At the r2SCAN+rVV10 level, 3R-Nb2CS2 shows a density of states at the Fermi level of 0.31 per eV per atom.

At the r²SCAN level, BaCu2Zn [R3m] shows a density of states at the Fermi level of 0.61 per eV per atom.

At the r²SCAN level, La2Ag3In5 [#36] shows a density of states at the Fermi level of 0.41 per eV per atom.

According to r²SCAN, Ca4Rh7P6 [#229] has a density of states at the Fermi level of 0.42 per eV per atom.

At the r²SCAN level, L10 VIr shows a density of states at the Fermi level of 0.78 per eV per atom.

At the r²SCAN level, SrCa5Mg6 [#65] shows a density of states at the Fermi level of 0.79 per eV per atom.

According to r²SCAN, Zr6TiAl5 [#71] has a density of states at the Fermi level of 0.69 per eV per atom.

According to r²SCAN, Ti5Sn2P2 [#64] has a density of states at the Fermi level of 0.37 per eV per atom.